r2SCAN meta-GGA predicts that Ga3Zr6C2N (space group C2/m) has a lightness (L*) of 77, a CIELAB a* (+ red, − green) of -2, a colour coordinate b* of 3 and a CIELAB chroma of 3.

r2SCAN meta-GGA predicts that CaZn4 (space group I4/mmm) has a 3d orbital population per Zn atom (occupied states) of 10 and an EF-referenced center of mass of the occupied Zn 3d partial DOS of -7.44 eV.

r²SCAN+rVV10 predicts that Hf2MnK2Te6 (space group C2/m) has an average volume per atom of 34 Å³ per atom.

r2SCAN meta-GGA predicts that ZnCu2F6 (space group Pnnm) has an energy separation to the next valence band of the same spin of 0.17 eV.